DFT results

1. gaseous GeMe(SiH3), name: methyl(silyl)germanium: CCSD(T)//ωB97X-D3(BJ) (remark: not checked against measurements) vertical ionization energy 8.33 eV, adiabatic ionization energy 7.78 eV, vertical electron affinity 1.16 eV, adiabatic electron affinity 1.31 eV, anion vertical detachment energy 1.40 eV
2. rutile-phase TiO₂ doped substitutionally with 1 Al in place of Ti and interstitially with 1 Li per 8 formula units, most stable configuration found, cell and ions fully relaxed, P1 symmetry, ideal rutile axes (a ≤ b): DFT-PBEsol (remark: not checked against measurements; the cell is polar, so this may be a frozen ferroelectric's response; undoped rutile TiO2 comes out much too soft; includes local shifts around the defects) ionic polarization from formal charges 6.4 μC/cm²